Calculated properties

We ran binary-encounter-Bethe (BEB) theory on Hartree-Fock orbitals with an ωB97M-V threshold on gaseous AsH2Et (name: ethylarsine) (remark: this method missed its lab check) and found that its peak total electron-impact ionisation cross-section is 10.3 Å².

When gaseous BiCl (name: bismuth monochloride) is calculated with binary-encounter-Bethe (BEB) theory on G0W0 levels//ωB97X-D3(BJ) (remark: this method missed its lab check), the peak total electron-impact ionisation cross-section is 8.92 Å².

We ran binary-encounter-Bethe (BEB) theory on Hartree-Fock orbitals with an ωB97M-V threshold on gaseous Ga(OMe) (name: methoxogallium) (remark: this method missed its lab check) and found that its peak total electron-impact ionisation cross-section is 7.52 Å².

When gaseous CoCl2(AsH3) (name: (arsine)dichlorocobalt) is calculated with binary-encounter-Bethe (BEB) theory on G0W0 levels//ωB97X-D3(BJ) (remark: not checked against measurements), the peak total electron-impact ionisation cross-section is 14.7 Å² and the electron energy at the ionization cross section maximum is 76 eV.

When gaseous AlH (name: aluminium monohydride) is calculated with binary-encounter-Bethe (BEB) theory on Hartree-Fock orbitals with an ωB97M-V threshold (remark: this method missed its lab check), the peak total electron-impact ionisation cross-section is 4.96 Å².

When gaseous La(SH)3 (name: tris(sulfanyl)lanthanum) is calculated with binary-encounter-Bethe (BEB) theory on G0W0 levels//ωB97X-D3(BJ) (remark: not checked against measurements), the peak total electron-impact ionisation cross-section is 19.4 Å² and the electron energy at the ionization cross section maximum is 58 eV.

When gaseous 4-FC6H4NH2 (name: 4-fluoroaniline) is calculated with binary-encounter-Bethe (BEB) theory on G0W0 levels//ωB97X-D3(BJ) (remark: this method missed its lab check), the peak total electron-impact ionisation cross-section is 17.0 Å².

When gaseous AlF2Cl (name: chlorodifluoroaluminium) is calculated with binary-encounter-Bethe (BEB) theory on Hartree-Fock orbitals with an ωB97M-V threshold (remark: this method missed its lab check), the peak total electron-impact ionisation cross-section is 6.76 Å².

When gaseous VI (name: vanadium monoiodide) is calculated with binary-encounter-Bethe (BEB) theory on Hartree-Fock orbitals with an ωB97M-V threshold (remark: not checked against measurements; its ionization threshold is unsure), the peak total electron-impact ionisation cross-section is 11.5 Å².

We ran binary-encounter-Bethe (BEB) theory on G0W0 levels//ωB97X-D3(BJ) on gaseous SiCl3(hfac) (name: trichloro(hexafluoroacetylacetonato)silane) (remark: this method missed its lab check) and found that its peak total electron-impact ionisation cross-section is 29.0 Å².

We ran binary-encounter-Bethe (BEB) theory on Hartree-Fock orbitals with an ωB97M-V threshold on gaseous GaEt (name: ethylgallium) (remark: this method missed its lab check) and found that its peak total electron-impact ionisation cross-section is 9.40 Å².

When gaseous WHCl (name: chlorohydridotungsten) is calculated with binary-encounter-Bethe (BEB) theory on G0W0 levels//ωB97X-D3(BJ) (remark: not checked against measurements), the peak total electron-impact ionisation cross-section is 10.5 Å² and the electron energy at the ionization cross section maximum is 62 eV.